We ran BSE on r2SCAN on PF$_{3}$ in Cmc2$_{1}$ and found that its linear dichroism at the P 1s absorption edge is 1.20 Mb and its redshift of the first phosphorus K-edge peak from the conduction band onset by the Bethe-Salpeter equation is 6.2 eV. When MgBe$_{2}$AlN$_{3}$ (magnesium beryllium aluminum nitride) in R3m is calculated with HSE, the calculated E$_{g}$ is 5.4 eV.